monoclinic InSe, +0.75% biaxial strain parallel to (010)
functional: PBE+D3(BJ)
wavenumber of the lowest-lying optical phonon at the Brillouin zone centre (negative if imaginary): 51.81 cm-1

alpha-PbO [P4/nmm, #129], -1.5% biaxial strain parallel to (001)
functional: rev-vdW-DF2
wavenumber of the lowest-lying optical phonon at the Brillouin zone centre (negative if imaginary): 82.50 cm-1

VMo2Si6 [Fmmm, #69]
functional: SevenNet-l3i5 (machine-learned potential)
wavenumber of the lowest-lying optical phonon at the Brillouin zone centre (negative if imaginary): 81.24 cm-1

AgLiClBr [P3m1, #156], (10-10) plane strained biaxially by +3%, remaining dimensions unchanged
functional: DFT-PBE
wavenumber of the lowest-lying optical phonon at the Brillouin zone centre (negative if imaginary): 43.97 cm-1

WReO6 [P4/mmm, #123]
functional: PET-OMAD-S (machine-learned potential)
wavenumber of the lowest-lying optical phonon at the Brillouin zone centre (negative if imaginary): 54.24 cm-1

In2AlGaP3As [Pmm2, #25]
functional: DFT-PBE
wavenumber of the lowest-lying optical phonon at the Brillouin zone centre (negative if imaginary): 64.23 cm-1

SrIr2 [Fd-3m, #227]
functional: DFT-PBE
wavenumber of the lowest-lying optical phonon at the Brillouin zone centre (negative if imaginary): -31.94 cm-1

α-BeCl2 [Ibam], -1% biaxial strain in the (100) plane
functional: MACE-MPA-0+D3(BJ) (machine-learned potential)
wavenumber of the lowest-lying optical phonon at the Brillouin zone centre (negative if imaginary): 62.42 cm-1

NaYCdN2 [P-4m2]
functional: PET-MAD-S 1.6 (machine-learned potential)
wavenumber of the lowest-lying optical phonon at the Brillouin zone centre (negative if imaginary): -25.82 cm-1

TiNbCo6 [P4/mmm, #123]
functional: SevenNet-0 (machine-learned potential)
wavenumber of the lowest-lying optical phonon at the Brillouin zone centre (negative if imaginary): 121.1 cm-1

β-cristobalite SiO2 [Fd-3m, #227], -0.5% biaxial strain parallel to (111)
functional: Tersoff (force field)
wavenumber of the lowest-lying optical phonon at the Brillouin zone centre (negative if imaginary): -271.4 cm-1

Sc2GaAl3N6 [P3m1]
functional: PET-OMAD-S+D3(BJ) (machine-learned potential)
wavenumber of the lowest-lying optical phonon at the Brillouin zone centre (negative if imaginary): 106.3 cm-1

B2 NiAl, -2% uniaxial deformation along [111]
functional: EAM (force field)
wavenumber of the lowest-lying optical phonon at the Brillouin zone centre (negative if imaginary): 319.5 cm-1

Mo2Al3 [I4/mmm, #139]
functional: DFT-PBE
wavenumber of the lowest-lying optical phonon at the Brillouin zone centre (negative if imaginary): 135.4 cm-1

trigonal Se [P3121], +1% biaxial strain in the (0001) plane
functional: rVV10
wavenumber of the lowest-lying optical phonon at the Brillouin zone centre (negative if imaginary): 111.1 cm-1

CaAlGe [P-6m2]
functional: DFT-r2SCAN
remark: doubtful: the smearing may have much effect on the result
wavenumber of the lowest-lying optical phonon at the Brillouin zone centre (negative if imaginary): 53.62 cm-1

ordered ZnS0.5Te0.5 [P3m1, #156]
functional: DFT (LDA)
wavenumber of the lowest-lying optical phonon at the Brillouin zone centre (negative if imaginary): 49.66 cm-1

CsCl-type RuSi, +3% biaxial strain parallel to (110)
functional: PET-MAD-S 1.6 (machine-learned potential)
wavenumber of the lowest-lying optical phonon at the Brillouin zone centre (negative if imaginary): 147.7 cm-1

beta-H2CdO2
functional: PBE+D3(BJ)
wavenumber of the lowest-lying optical phonon at the Brillouin zone centre (negative if imaginary): 231.9 cm-1
average high-frequency dielectric constant: 3.532
direction-averaged n(0): 1.879
linear birefringence (e-ray index minus o-ray index): -0.207
experiment: refractive index = 1.7 (at 589 nm, along c)

InGaPAs [Pmm2, #25]
functional: DFT-PBEsol
wavenumber of the lowest-lying optical phonon at the Brillouin zone centre (negative if imaginary): 67.07 cm-1

ZrGe3Si2N8 [Pm, #6]
functional: MACE-MPA-0 (machine-learned potential)
wavenumber of the lowest-lying optical phonon at the Brillouin zone centre (negative if imaginary): 66.35 cm-1

CsS2O6 [Fd-3m, #227]
functional: MACE-MPA-0 (machine-learned potential)
wavenumber of the lowest-lying optical phonon at the Brillouin zone centre (negative if imaginary): -507.3 cm-1

LaTaO4 [P-4m2, #115]
functional: DFT-PBEsol
wavenumber of the lowest-lying optical phonon at the Brillouin zone centre (negative if imaginary): -207.3 cm-1

Ti2AgCu [P4mm, #99]
functional: PET-OMat-S (machine-learned potential)
wavenumber of the lowest-lying optical phonon at the Brillouin zone centre (negative if imaginary): 143.2 cm-1